Compound; Symmetry; Case; Theory; Remark; Result
Ca/Nb co-doped tetragonal HfO2 (P42/nmc) with 3.12% Ca and 6.25% Nb on the cation sites; -; fully relaxed, single Hf29Nb2CaO64 SQS; HSE06 on r2SCAN+rVV10 geometries; "not checked against measurements; the tetragonal cell is distorted, and is tetragonal only on average"; calculated band gap E_g (counting any defect levels) 4.85 eV
cubic O3Y2; -; Zr replacing Y paired with Al replacing Y, most favourable atomic arrangement for each defect charge; HSE06; "the supercell may bias an open shell's anisotropy; not checked against measurements"; "lowest principal value of the force dipole tensor at defect charge q = +2, Fermi level at the top of the valence band (positive when it dilates the crystal) -18.6 eV; intermediate principal value of the elastic dipole tensor (positive = expansive) for charge state +2, Fermi level at the VBM -16.7 eV; most positive principal value of the elastic dipole tensor for charge state +2, Fermi level pinned at the VBM (positive for an expansive defect) -14.6 eV"
reaction SiH3Cl* → SiH3* + Cl* on Si-terminated PtSi(011) (axes b < a < c) precovered with 3.8 CH2CHCH2 per nm²; -; surface cell area 1.58 nm²; RPBE//rev-vdW-DF2; "the barrier may be too high, as the path starts above the reactants' lowest state; the reactant is unbound in this method, so this means little"; forward barrier E_a,fwd, referenced to the adsorbed reactant 1.48 eV
monoclinic ZrO2; P21/c; interstitial Zr, net spin 0 μB at charge +2 and 1 μB at charge +1; HISS + one-dimensional multiphonon theory with HSE06 coupling; "a lower electronic state was found; near or past the s-wave limit, so it only shows fast capture; such values missed their lab check badly, and real capture can be far faster"; direct multiphonon electron capture cross-section at 300 K, charge state +2 2.3e-14 cm²
the reaction SiHN(CH3)2* → N(CH3)2* + SiH* on Si/Ti-terminated Ti5Si3(0001); -; -; harmonic transition-state theory on RPBE//rev-vdW-DF2; the program warned about an electronic state; "log₁₀ of the forward rate constant k_f (s⁻¹) at 200 °C 3.6; log₁₀ of the forward rate constant k_f (s⁻¹) at 300 °C 5.4; log₁₀ of the forward rate constant k_f (s⁻¹) at 400 °C 6.6; common logarithm of the rate constant of the back reaction in s⁻¹ per site, at 300 °C and unit coverages 7.1"
Si-I; -; substitutional Sb paired with substitutional As, total magnetic moment 1 μB for q = +1 and 0 μB for q = 0; DD-r2SCAN; "it has rearranged away from the named sites; the pair isn't bound at some charges; from an extrapolated curve; such values missed their lab check"; Franck–Condon relaxation energy in charge state 0 after a vertical transition from charge state +1 0.25 eV
HfO2/SiO2 bilayer on (001)-oriented Si0.5Ge0.5 epitaxially strained to the Si lattice; -; model's 12 Hf atoms bonded to seven O in the amorphous HfO2 in a stack; PBEsol on HSE06 geometries; "atoms' shifts narrowly missed their lab check; one small model of the interface; the alloy is an ordered stand-in; the frozen core made Hf's shifts 21% too large in test molecules"; "average initial-state Hf 4f core-level shift relative to the mean binding energy inside the amorphous HfO2 -0.02 eV; lowest value of the initial-state Hf 4f core-level shift (CLS) with the mean line inside the a-HfO2 layer taken as zero -0.32 eV; max. initial-state Hf 4f BE shift (vs. mean BE inside the a-HfO2) 0.38 eV"
hexagonal La2O3; -; N replacing O paired with F replacing O, charge -1, spin 1/2, on the O site with 6 La at a mean 2.73 Å and the O site with 4 La at a mean 2.39 Å, about Cs symmetry, nucleus: La with 6 O at 2.37 to 2.97 Å and 1 N at 2.40 Å, 3.82 Å from the atom with the most spin; r2SCAN on HSE06 geometries; "this charge is never the stable one; the defect's images may have set the spin's place"; Voronoi atomic spin population ρ 0.090 electrons